Computed values

At the DFT (LDA) level, the (100) surface of V7Co in I4/mmm (10.3 Å film) (remark: doubtful: it includes the strain energy of another functional's geometry) shows a surface energy γ of 3.01 J/m2.
At the DFT (r2SCAN) level, a (100)-oriented surface of TiNb3C2N2 in I4/mmm, no. 139 (8.8 Å film) shows a surface energy γ of 1.52 J/m2.
At the HISS+SOC level, a (110)-oriented surface of TaRu3Al2 in P4/mmm, no. 123 (8.7 Å film) (remark: doubtful: it includes the strain energy of another functional's geometry) shows a surface energy γ of 2.96 J/m2.
According to optB88-vdW, the (101) surface of Ti4WGe3 in I4/mcm (4.5 Å film) (remark: doubtful: it includes the strain energy of another functional's geometry) has a surface energy γ of 1.88 J/m2.
According to optB88-vdW, a (110)-oriented surface of CaSn2S3 in I4/mmm, no. 139 (5.7 Å film) has a surface energy γ of 0.37 J/m2.
At the DFT (r2SCAN) level, a (100)-oriented surface of BaMnRhP2 in I-4m2, no. 119 (7.8 Å film) (remark: doubtful) shows a surface energy γ of 0.82 J/m2.
According to SOGGA, a (100)-oriented surface of In2AlSb3 in Pmmn, no. 59 (7.5 Å film) has a surface energy γ of 0.60 J/m2.
At the PET-OMat-S (machine-learned potential) level, the (001) surface of LaRh4Sn6 in I-42m (9.6 Å film) shows a surface energy γ of 0.93 J/m2.
According to DFT (PBEsol), a (111)-oriented surface of Cs2BiF6 in Fm-3m, no. 225 (5.4 Å film) has a surface energy γ of 0.06 J/m2.
At the DFT (r2SCAN) level, a (001)-oriented surface of ScFe4Si2 in P4_2/mnm, no. 136 (7.4 Å film) (remark: doubtful: it includes the strain energy of another functional's geometry) shows a surface energy γ of 2.14 J/m2.
At the MACE-MPA-0 (machine-learned potential) level, the (111) surface of CoCu2 in Fm-3m (6.3 Å film) shows a surface energy γ of 0.82 J/m2.
At the hybrid DFT (HSE06) level, a (001)-oriented surface of orthorhombic BaCu2S2 (5.1 Å film) shows a surface energy γ of 0.51 J/m2.
At the DFT (PBEsol) level, the (10-11) surface of YMn6Ge6 in P6/mmm (3.9 Å film) shows a surface energy γ of 1.77 J/m2.
According to DFT (PBEsol), a (110)-oriented surface of Hf2NiAg3 in P4mm, no. 99 (9.7 Å film) has a surface energy γ of 1.58 J/m2.
At the DFT (LDA) level, a (110)-oriented surface of LaSc2Al3 in P4/mmm, no. 123 (9.8 Å film) (remark: doubtful: it includes the strain energy of another functional's geometry) shows a surface energy γ of 1.28 J/m2.
At the DFT (r2SCAN) level, the (001) surface of YScO3 in Pnma (8.1 Å film) shows a surface energy γ of 1.55 J/m2.
At the PBEsol+D3(BJ) level, the (100) surface of BiPO4 in Cmcm (3.5 Å film) (remark: doubtful: it includes the strain energy of another functional's geometry) shows a surface energy γ of 0.64 J/m2.
At the hybrid DFT (HSE06) level, a (110)-oriented surface of half-Heusler NbCoGe (10.0 Å film) (remark: doubtful: it includes the strain energy of another functional's geometry) shows a surface energy γ of 2.76 J/m2.
According to HISS, a (110)-oriented surface of CoPS in Pmn2_1, no. 31 (13.3 Å film) (remark: doubtful: it includes the strain energy of another functional's geometry) has a surface energy γ of 1.25 J/m2.
According to DFT (PBEsol), the (10-10) surface of In2AlN3 in P-3m1 (10.9 Å film) has a surface energy γ of 2.10 J/m2.
According to DFT (r2SCAN), a (11-20)-oriented surface of HfZrCN in P3m1, no. 156 (8.0 Å film) has a surface energy γ of 2.96 J/m2.
At the BLYP level, a (110)-oriented surface of OsRuP4 in P2/m, no. 10 (12.6 Å film) (remark: doubtful: it includes the strain energy of another functional's geometry) shows a surface energy γ of 1.02 J/m2.
At the SevenNet-0 (machine-learned potential) level, a (10-10)-oriented surface of Mg3Y3PdCu2 in P-62m, no. 189 (6.4 Å film) shows a surface energy γ of 0.91 J/m2.
According to PBEsol+D3(BJ), a (001)-oriented surface of Mg4In4Sn in I4/mmm, no. 139 (6.6 Å film) (remark: doubtful: it includes the strain energy of another functional's geometry) has a surface energy γ of 0.98 J/m2.